DFT-r2SCAN run on tetragonal Be4Te3Se [P-4m2, No. 115], (114) face finished: surface energy = 0.43 J/m²
r²SCAN+rVV10 run on cubic Cd8Te7Se [F-43m, No. 216], (100) face finished: surface energy = 0.45 J/m²